Simulation summary

## NbSe2Cl2, isolated sheet, in-plane uniaxial ε = +1%, ⊥ shortest lattice translation
GGA-PBEsol results
mean electron mass: 1.74 m_e

## Ga4YLaCa2Si4 in #12
r²SCAN results
energy of formation: -0.62 eV/atom

## Sn2IrRhBa in #119, (100) biaxial strain, ε∥ = +2.4%, ε⊥ = 0
HSE results
computed band gap: 0.00 eV

## UGeS in P4/nmm
HSEsol results
computed band gap: 0.00 eV

## ZnCo2W in #123, ε_biax = -0.8% in the (001) plane
r²SCAN results
strain normal to the (001) plane: 1.045 %

## BiAg2LaO2Se2 in #99
GGA-PBEsol results
lowest optical phonon at the zone centre (negative if imaginary): 37.10 cm⁻¹

## TlLaSeTe in #160
GGA-PBEsol results
hole mass (harmonic mean over directions): 0.284 m_e

## Zn8SeTe7 in Pmm2, +1.2% shear strain between [100] and [001]
BEEF-vdW results
median energy of the optical transitions: 4.461 eV